Computed values

r2SCAN gives La2Zr2O5S2 (I4/mmm) a shear modulus of 53 GPa and a Young's modulus of 139 GPa.